{"compound": "Na2CsSbSe4", "space_group": "I-42m", "method": "SCAN+rVV10", "E_f [eV/atom]": -0.9}